First-principles data

Ga-Zn-O in the amorphous phase (Ga:Zn at. ratio 2:1), 18 O atoms (those within 4 Å of the defect) at an O vacancy holding two H (charge 0; as two H on metals; the missing O was bonded to 2 Ga and 2 Zn; nearest metals Ga at 2.2 Å, Ga at 2.4 Å, Zn at 2.5 Å, Zn at 2.6 Å and Ga at 3.6 Å) by r²SCAN (remark: not checked against measurements; a learned potential made the glass) → initial-state ⟨E$_{B}$(defect) − E$_{B}$(no defect)⟩ for the O 1s level of the same atoms 0.01 eV
rearranged form of bare monoclinic HfO2(001), then modified (added HCl: 0.9 per nm²), recoil ejection of OH from the surface, kick along the outward normal to the group OH as a whole, which has 2 O-Hf bonds to the surface and whose O lies 0.94 Å below the highest atom, 1.06 nm² cell at 0 K, one trajectory after a recoil of 7.646 eV by r²SCAN molecular dynamics → net rise of the OH over the first 73.22 fs 3.50 Å
rhombohedral (R3m) InGaZnO$_{4}$ in which 6.25% of the In is replaced by Lu ([Lu] = 7.7×10²⁰ cm⁻³), crystal with Ga and Zn in separate layers, periodic array of neutral dopants, at the undoped r2SCAN lattice, no spin-orbit coupling by LAK on r²SCAN geometries (remark: not checked against measurements) → CB group velocity divided by that of the pristine host, corrected for supercell folding and taken at the level one electron per impurity atom would reach 1, Bloch spectral weight of the unfolded CB where E$_{F}$ would lie if each dopant donated one electron 98 %, Lu-projected weight of the conduction band at the E$_{F}$ expected for one electron per dopant 0.5 %, projected weight of the undoped conduction band on the atom to be replaced, at the level one electron per dopant would reach 1.8 %
Ti5Si3 (P63/mcm), C migration by the interstitial mechanism, in the fastest direction, along [001] by r²SCAN+rVV10 + harmonic transition-state theory on rescaled r²SCAN geometries and vibrations (remark: not checked against measurements; a lower path may have been missed) → base-10 logarithm of the diffusivity D (m²/s) at 100 °C -54.3, base-10 logarithm of the diffusivity D (m²/s) at 400 °C -32.8, base-10 logarithm of the diffusivity D (m²/s) at 800 °C -22.9, activation energy for diffusion from the Arrhenius slope at 400 °C 3.56 eV, log₁₀[D₀/(m² s⁻¹)] at 400 °C -6.1
Ga-Zn-O in the amorphous phase (Ga:Zn at. ratio 1:1), O atom (bonded to 4 Zn; 2.91 Å from the defect) at interstitial H (charge -1; as H on metal; nearest metals Zn at 1.7 Å, Zn at 1.8 Å, Zn at 2.3 Å, Zn at 2.4 Å and Zn at 2.7 Å) by HSE06 on r²SCAN geometries (remark: such values missed their lab check; a learned potential made the glass; usually not the lowest form at this charge; includes a lasting rearrangement of the glass) → ¹⁷O QCC (C_Q) 2.11 MHz
otherwise H-covered Ge(110), reaction GeH3SiH3(g) → GeH3* + SiH3* (dissociative adsorption) at two bonded surface atoms (bare Ge and bare Ge), 1.36 nm² cell by r²SCAN+rVV10 (remark: this method missed its lab check on barriers; a lower path may exist; other bonds change too; the product isn't quite the equation's) → reverse reaction barrier 0.63 eV
single Mo-for-Co substitution in the surface plane of CoSi$_{2}$(110) with mixed Co/Si termination by r²SCAN+rVV10 on rescaled rev-vdW-DF2 geometries (remark: the same calculation in rev-vdW-DF2 missed its lab check on pure metals; reference state: metastable, as the impurity lies lower away from the site) → solute segregation energy (zero at the corresponding site 3.8 Å deep, negative where this site is more stable) -1.00 eV
InAl3P4 (P-43m), Sb on In's site, an ordered alloy by HSE → 0–0 transition energy for hole capture starting from charge state +1 1.26 eV, Franck–Condon shift for hole capture at charge +1 0.25 eV, mean phonon energy ħω for hole capture at q = +1 42 meV, lower limit of the Huang-Rhys parameter for hole capture at q = +1 6.1, classical barrier ΔE$_{b}$ for non-radiative hole capture in the +1 charge state 0.99 eV, luminescence band maximum for radiative capture of a hole by the defect with charge +1 1.00 eV
diffusion of the pair of substitutional B and a vacancy on Si sites along the (211) twin boundary in C11b MoSi2 by RPBE (remark: not checked against measurements; may depend on the cell's width) → migration energy barrier in the [1-20] direction 1.51 eV, migration energy barrier in the [21-5] direction 1.51 eV, migration barrier along the easiest direction, referenced to bulk 0.95 eV
B migration along the Σ9 (221)[1-10] symmetrical tilt grain boundary in fcc Rh by r²SCAN (remark: this method missed its lab check) → diffusion activation energy along [1-10], including any defect formation 0.37 eV, diffusion activation energy along [11-4], including any defect formation 2.43 eV, activation energy difference relative to bulk diffusion, along the easiest direction -1.79 eV, activation energy of the triple product sδD_gb minus that of bulk diffusion (easiest direction) -2.87 eV
a-InGaZnO$_{4}$ with 6.9 surface OH sites per nm², band of the skeletal bend at C bonded to three C and N (mixed with the rock of CH3 bonded to C; the highest in wavenumber of 3 such; one mode per cell) at the reacting site before the step O-H* + O-SiH2(NHtBu)* → (O)2SiH2* + tBuNH2 (earlier: SiH2(NHtBu)2 binds at O-H and loses NHtBu as tBuNH2), 1.2 nm² cell by r²SCAN+rVV10 (remark: such values missed their lab check in r2SCAN+rVV10; one small patch, and a learned potential made the glass) → ν̃_harm 462 cm⁻¹, harmonic band position after H → D exchange 390 cm⁻¹
4H-SiC, magnesium-carbon pair (Mg$_{\mathrm{Si}}$–C$_{\mathrm{Si}}$), 4H polytype, charge -1, spin 1/2, on the quasi-cubic site of Si and the quasi-cubic site of Si, about C1 symmetry, nucleus: Mg with 4 C at 2.07 to 2.26 Å, part of the defect, 2.26 Å from the atom with the most spin by DD-PBE0 on HSE06 geometries → ²⁵Mg quadrupolar coupling constant C$_{Q}$ 17.3 MHz, Voronoi spin population of the atom 0.055 electrons
α-cristobalite SiO$_{2}$(101) with 4.9 Q³ silanols/nm², Ni atom (in C5H5Ni; bonded to 5 C, and to O of the surface) of the adsorbed product of the step O-H* + NiCp2 → O-Ni(C5H5)* + CpH, coverage 0.61 per nm² by r²SCAN on r²SCAN+rVV10 geometries (remark: the product may have lower forms) → Ni Bader charge (ground state) 0.89 e, local spin magnetic moment on Ni in the ground state 1.34 Bohr magnetons
clean Mo(110), F atom (bonded to Ti) of intact adsorbed TiF4, coverage 0.89 per nm² by PBEsol ΔSCF on r²SCAN+rVV10 geometries (remark: not checked against measurements) → F 1s binding energy shift relative to F bonded to Ti in gas-phase TiF$_{4}$ (work function of the adsorbate-free surface added) -3.99 eV
single Pb adatom on suspended monolayer 1H (trigonal prismatic) MoS$_{2}$ with one Mo site occupied by Re, where it lands, in a periodic sheet of 81 atoms by r²SCAN+rVV10 (remark: the spin state depends on the k-mesh) → highest occupied level relative to vacuum on the atom side -4.30 eV, LUMO level, with the atom-side vacuum level as zero -4.14 eV
In-Ga-O in the amorphous phase (In:Ga at. ratio 1:5), 11 O atoms (those within 4 Å of the defect) at an O vacancy (charge +2; the missing O was bonded to 1 In and 2 Ga; nearest metals Ga at 2.2 Å, In at 2.3 Å, Ga at 2.7 Å, Ga at 2.9 Å and Ga at 3.3 Å) by r²SCAN (remark: not checked against measurements; a learned potential made the glass; without the cell's charged background, about 0.2 eV higher per unit of positive charge) → initial-state ⟨E$_{B}$(defect) − E$_{B}$(no defect)⟩ for the O 1s level of the same atoms 0.40 eV
a-HfO$_{2}$/ML-WSe$_{2}$, Hf atom (bonded to 1 H at 1.89 Å and 5 O at 2.04 to 2.12 Å; bonded to the added H; 5.4 Å into the amorphous HfO2 from the interface) at interstitial H (charge -1; 6.6 Å into the amorphous HfO2 from the interface) in a stack by HSE06 on HSE06+D3(BJ) geometries (remark: one small model of the interface; includes a wider rearrangement of the stack) → hafnium partial atomic charge (IAO scheme, ground state) 1.48 e
α-AlF$_{3}$(01-12) plus one AlF$_{3}$ unit, ligand transfer F* + AlCl3 → Cl* + AlFCl2, which hands Cl to the added Al atom (originally bonded to 5 F), 1.92 nm² cell by r²SCAN+rVV10 (remark: this method missed its lab check on barriers; a higher saddle may lie on the way; a lower path may exist; a more strongly bound state lies off this path; the barrier may be largely the molecule's release from another site) → effective activation energy E$_{a}$,eff (largest uphill climb from any state to a later one, desorption included) 2.62 eV
β-Si$_{3}$N$_{4}$(0001) surface terminated with 6.0 NH$_{2}$ and 6.0 NH per nm², band of the wag of NH2 bonded to Hf and Si (mixed with the Si-N stretch of NH2 bonded to Hf and Si; the 2nd highest in wavenumber of 3 such; one mode per cell) at the reacting site after the step N-HfCl3* + N2H4 → N-HfCl2(NHNH2)* + HCl (earlier: HfCl4 binds at N-H and loses Cl as HCl), 1.5 nm² cell by r²SCAN+rVV10 (remark: the product may have lower forms) → portion of the band attributable to the stated motion 65 %
amorphous In-Ga-Zn-O (In:Ga:Zn = 5:1:6), Zn atom (bonded to 5 O; to 4 O without the defect; 2.73 Å from the defect) at an O vacancy holding two H (charge +2; as one H on metal and a hydroxyl; the missing O was bonded to 1 In and 2 Zn; nearest metals Zn at 1.9 Å, Zn at 2.0 Å, In at 2.2 Å, Zn at 2.7 Å and Zn at 3.1 Å) by r²SCAN (remark: not checked against measurements; a learned potential made the glass; without the cell's charged background, about 0.2 eV higher per unit of positive charge; with the core hole its sign may differ) → Zn 1s binding energy shift in the initial-state approximation, relative to the Zn mean in the pristine film -0.61 eV, initial-state Zn 1s core-level binding energy shift relative to the same atom in the defect-free structure -0.57 eV
rutile GeO$_{2}$, nickel on the germanium site (Ni$_{\mathrm{Ge}}$), charge -2, spin 1, about D2h symmetry by PBEsol on HSE06 geometries → spin population summed over all Ge atoms 0.05 electrons, spin population summed over all Ni atoms 1.55 electrons, spin population summed over all O atoms 0.40 electrons
hydroxyl-terminated hexagonal La$_{2}$O$_{3}$(0001) with a surface OH density of 10.0 nm⁻², band of the O-H stretch of weakly hydrogen-bonded OH bonded to two La (mixed with the O-H stretch of OH bonded to three La; one mode per cell), 1.2 nm² cell by rev-vdW-DF2 (remark: such values missed their lab check in r2SCAN+rVV10; one of several forms of this termination) → ν̃_harm 3673 cm⁻¹
amorphous La2O3 on amorphous HfO2, O vacancy (charge +2; 3.5 Å into the amorphous La2O3 from the interface; nearest its centre are O at 2.2 Å, O at 2.4 Å and La at 2.6 Å) in a stack by PBEsol on HSE06 geometries (remark: atoms' shifts narrowly missed their lab check; one small model of the interface; includes a wider rearrangement of the stack) → mean initial-state O 1s core-electron binding energy shift (ΔCEBE) induced by the defect on 3 atoms lying 3.1 Å from its centre 0.15 eV, O 1s ΔBE due to the defect (initial state, single atom, r = 3.5 Å from the defect centre) 0.19 eV, O 1s ΔBE due to the defect (initial state, single atom, r = 3.8 Å from the defect centre) 0.16 eV, O 1s ΔBE due to the defect (initial state, single atom, r = 3.9 Å from the defect centre) 0.24 eV, mean initial-state O 1s core-electron binding energy shift (ΔCEBE) induced by the defect on 2 atoms lying 4.0 Å from its centre 0.17 eV, La 3d ΔBE due to the defect (initial state, single atom, r = 4.1 Å from the defect centre) 0.37 eV
gaseous CrC22H38N4, the monomer of Cr2(C11H19N2)4 (C11H19N2 has SMILES CC(C)(C)c1cc(C(C)(C)C)[n-]n1), from the crystal with space group P2/c, 4 formula units per primitive cell by rev-vdW-DF2 (remark: the crystal's bond lengths may be wrong, to judge by measurements) → electric dipole moment 0.00 D
O vacancy complexed with added hydrogen near the interface of a GeO$_{2}$ film with its Ge(001) substrate, 0.4 Å into the amorphous GeO2 from interface 1 by HSE (remark: one site in one model; not checked against measurements) → binding energy of H relative to a free H atom (positive if bound), charge state +1 before and after binding 3.09 eV, dissociation energy to release a free H atom with the Fermi level at the VBM of Ge (positive if bound) 2.67 eV
HfC (No. 225), osmium diffusion by exchange with a vacancy, on Hf's site, paired with a vacancy of Hf by RPBE on r²SCAN geometries (remark: not checked against measurements) → solute–vacancy binding energy (positive = attractive) 1.42 eV
Ga-Zn-O in the amorphous phase (Ga:Zn at. ratio 5:1), 12 O atoms (those within 4 Å of the defect) at interstitial H (charge -1; as H on metal; nearest metals Ga at 1.5 Å, Ga at 2.7 Å, Ga at 2.8 Å, Ga at 3.2 Å and Zn at 3.4 Å) by r²SCAN (remark: not checked against measurements; a learned potential made the glass; usually not the lowest form at this charge; without the cell's charged background, about 0.2 eV higher per unit of positive charge) → initial-state ⟨E$_{B}$(defect) − E$_{B}$(no defect)⟩ for the O 1s level of the same atoms 0.03 eV
amorphous In-Zn oxide (In:Zn = 2:1), O atom (bonded to 3 In and 1 Zn; to 2 In and 1 Zn without the defect; 2.95 Å from the defect) at interstitial H (charge -1; as H on metal; nearest metals In at 1.8 Å, In at 1.9 Å, In at 3.0 Å, In at 3.4 Å and Zn at 3.7 Å) by r²SCAN (remark: such values missed their lab check; a learned potential made the glass; usually not the lowest form at this charge; includes a lasting rearrangement of the glass) → ¹⁷O QCC (C_Q) -2.19 MHz, quadrupolar asymmetry 0.57
O_C with added H near the interface of SiO$_{2}$ on the 4H polytype of SiC, (11-20) face, 2.5 Å into the 4H-SiC from interface 1 by r²SCAN (remark: one site in one model; the same calculation in HSE06 missed its lab check) → position of the +1/-1 charge transition level relative to the valence-band maximum of 4H-SiC 2.27 eV
gaseous VH2, name: vanadium dihydride by binary-encounter-Bethe (BEB) theory on Hartree-Fock orbitals with an ωB97M-V threshold (remark: not checked against measurements; its ionization threshold is unsure) → k$_{ion}$ (Maxwellian electrons, k$_{BT}$ = 2 eV) 3.5e-16 m³/s, k$_{ion}$ (Maxwellian electrons, k$_{BT}$ = 3 eV) 2.3e-15 m³/s, k$_{ion}$ (Maxwellian electrons, k$_{BT}$ = 5 eV) 1.2e-14 m³/s, k$_{ion}$ (Maxwellian electrons, k$_{BT}$ = 10 eV) 5e-14 m³/s
amorphous In-Ga-Zn-O (In:Ga:Zn = 3:2:1), 12 O atoms (those within 4 Å of the defect) at an O vacancy (charge +2; the missing O was bonded to 3 In; nearest metals In at 2.0 Å, In at 2.3 Å, In at 2.4 Å, Ga at 3.1 Å and Ga at 3.4 Å) by r²SCAN (remark: not checked against measurements; a learned potential made the glass; without the cell's charged background, about 0.2 eV higher per unit of positive charge) → initial-state ⟨E$_{B}$(defect) − E$_{B}$(no defect)⟩ for the O 1s level of the same atoms 0.11 eV
Si2N2O (Cmc21), Bi on Si's site, charge 0, spin 1/2, about C1 symmetry, nucleus: N with 2 Si at 1.68 Å and 1 Bi at 2.11 Å, 3.95 Å from the atom with the most spin by HSE → nitrogen-14 hyperfine interaction tensor eigenvalue closest to zero 30.5 MHz, intermediate-magnitude principal value of the ¹⁴N hyperfine tensor 30.7 MHz, ¹⁴N HFC tensor principal value of greatest magnitude 68.2 MHz, core-polarization contribution to the ¹⁴N isotropic hyperfine coupling constant -12.0 MHz